Computed values

Task: estimate the PBE0-D3(BJ)//ωB97X-D3(BJ) result for the gas-phase dissociative ionization e⁻ + SnMe3(iPr) → SnMe2(iPr)⁺ + CH3 + 2 e⁻ (remark: not checked against measurements).
Answer: thermochemical threshold energy at 0 K 9.06 eV

Task: estimate the r2SCAN-D4//ωB97X-D3(BJ) result for the loss of Br⁻ from GaOBr on gas-phase electron attachment to leave neutral GaO (remark: not checked against measurements).
Answer: thermochemical threshold energy at 0 K -0.14 eV

Task: estimate the PBE0-D3(BJ)//ωB97X-D3(BJ) result for the gas-phase dissociative electron attachment e⁻ + SMe → CH3⁻ + S (parent molecule: methanethiyl radical) (remark: not checked against measurements).
Answer: thermochemical threshold energy at 0 K 3.24 eV

Task: estimate the ωB97M-V//ωB97X-D3(BJ) result for the gas-phase dissociative ionization e⁻ + InF3(OMe2) → InF2(OMe2) + F⁺ + 2 e⁻ (remark: not checked against measurements).
Answer: thermochemical threshold energy at 0 K 22.15 eV

Q: What does PBE0-D3(BJ)//ωB97X-D3(BJ) give for the gas-phase dissociative ionization e⁻ + InCl3(NMe3) → InCl3 + NMe3⁺ + 2 e⁻ (remark: not checked against measurements)?
A: The thermochemical threshold energy at 0 K is 9.08 eV.

Q: What does ωB97M-V//ωB97X-D3(BJ) give for the gas-phase DEA channel GeH₂(NH₃) + e⁻ → GeH(NH₃)⁻ (as loosely bound fragments) + H (remark: not checked against measurements)?
A: The thermochemical threshold energy at 0 K is 2.51 eV.

Task: estimate the CCSD(T)//ωB97X-D3(BJ) result for the gas-phase dissociative ionization e⁻ + SiMe3(SMe) → SiMe3⁺ + SMe + 2 e⁻ (remark: not checked against measurements).
Answer: thermochemical threshold energy at 0 K 10.13 eV

Task: estimate the PBE0-D3(BJ)//ωB97X-D3(BJ) result for the gas-phase ion-pair formation e⁻ + GeH3(OSiMe3) → GeH2(OSiMe3)⁺ + H⁻ + e⁻ (remark: not checked against measurements).
Answer: thermochemical threshold energy at 0 K 9.82 eV

Task: estimate the ωB97M-V//ωB97X-D3(BJ) result for the polar dissociation of an isolated BF(NH₂)₂ molecule to BF(NH₂)⁺ and NH₂⁻ by electron impact (remark: not checked against measurements).
Answer: thermochemical threshold energy at 0 K 12.00 eV

Task: estimate the B2GP-PLYP-D3(BJ)//ωB97X-D3(BJ) result for the gas-phase dissociative ionization e⁻ + SnH2Et2 → SnHEt2 + H⁺ + 2 e⁻ (remark: not checked against measurements).
Answer: thermochemical threshold energy at 0 K 16.71 eV

Q: What does CCSD(T)//ωB97X-D3(BJ) give for the gas-phase dissociative electron attachment e⁻ + TeMeCl → TeCl + CH3⁻ (remark: not checked against measurements)?
A: The thermochemical threshold energy at 0 K is 2.16 eV.

Task: estimate the PBE0-D3(BJ)//ωB97X-D3(BJ) result for the gas-phase dissociative electron attachment e⁻ + GeMeCl3 → GeCl3 + CH3⁻ (remark: not checked against measurements).
Answer: thermochemical threshold energy at 0 K 3.32 eV